| Crystal | Space group | Method | Result |
|---|---|---|---|
| trigonal NiTi | P31m | r2SCAN | titanium 3d occupation number per atom 3.0; occupied Ti 3d band center relative to the Fermi level -2.09 eV; nickel 3d occupation number per atom 8.8; occupied Ni 3d band center relative to the Fermi level -2.46 eV |
| orthorhombic AuNbB | Cmcm | r2SCAN | average Bader volume per Nb atom 12.5 Å^3; average Bader volume per Au atom 19.2 Å^3; average Bader volume per B atom 8.7 Å^3 |
| Mn | R3c | r2SCAN | ρ × λ (worst axis) 51.7 ×10⁻¹⁶ Ω m² |
| tetragonal Ga2Ba4NaB8O18Br3 | P42nm | r2SCAN | mn* parallel to the (001) plane 0.53 mₑ; electron effective mass along the c axis 0.56 mₑ |
| triclinic Na6Zn(SO4)4·2H2O | P-1 | r2SCAN | Pugh ratio (K/G) 1.91; vl 5.14 km/s; transverse speed of sound 2.86 km/s; vm 3.18 km/s; characteristic Debye temperature Θ 423 K; κL,min 1.2 W m-1 K-1 |
| orthorhombic CuLaBaTe3 | Pnma | r2SCAN+rVV10 | Cu–Te nearest-neighbor distance 2.64 Å; La–Te nearest-neighbor distance 3.15 Å; Ba–Te nearest-neighbor distance 3.49 Å |
| monoclinic PuYNa2O4 | P2/m | r2SCAN+U | yttrium 4d occupation number per atom 1.2; yttrium 4d band centre (filled states only, valence band top at zero) -4.46 eV; plutonium 6d occupation number per atom 1.3; plutonium 6d band centre (filled states only, valence band top at zero) -4.59 eV; plutonium 5f occupation number per atom 5.3; plutonium 5f band centre (filled states only, valence band top at zero) -0.74 eV |
| tetragonal InZr3 | I4/mmm | r2SCAN | zirconium 4d occupation number per atom 3.1; occupied Zr 4d band center relative to the Fermi level -1.41 eV; indium 5s occupation number per atom 1.1; occupied In 5s band center relative to the Fermi level -6.26 eV; indium 5p occupation number per atom 2.5; occupied In 5p band center relative to the Fermi level -2.35 eV |
| orthorhombic Al2SrGe2 | Pnma | HSE06 | theoretical VBM–CBM gap 0.00 eV |
| triclinic C13H16N2O4 | P-1 | r2SCAN+rVV10 | average Bader volume per C atom 8.9 Å^3; average Bader volume per H atom 6.5 Å^3; average Bader volume per O atom 15.2 Å^3; average Bader volume per N atom 12.3 Å^3 |
| tetragonal NbHfSi | I4/mmm | r2SCAN | absolute value of eQV_zz/h at the niobium nucleus 20.1 MHz; Nb NQR frequency ν_NQR (highest line) 3.19 MHz; zz component of the Si electric-field-gradient tensor in its principal axis system -0.88 ×10²¹ V/m²; Si quadrupolar asymmetry parameter ηQ 0.00 |
| orthorhombic CrCuFr2S4 | Fddd | r2SCAN+rVV10 | average Bader volume per Fr atom 41.5 Å^3; average Bader volume per Cu atom 13.1 Å^3; average Bader volume per Cr atom 10.0 Å^3; average Bader volume per S atom 31.8 Å^3 |
| monoclinic In3MgLa3 | C2/m | r2SCAN | E_form -0.57 eV per atom |
| trigonal Zn2Ti4CN | P-3m1 | r2SCAN | Ti–N nearest-neighbor distance 2.08 Å; Ti–C nearest-neighbor distance 2.09 Å; Ti–Zn nearest-neighbor distance 2.82 Å |
| orthorhombic Fe5Y2B4 | Fmmm | r2SCAN | bulk modulus 161 GPa |
| Sc2Rh4Pd2B | I4/mmm | r2SCAN | Rh–B nearest-neighbor distance 2.06 Å; Pd–B nearest-neighbor distance 2.09 Å; Sc–Rh nearest-neighbor distance 2.83 Å |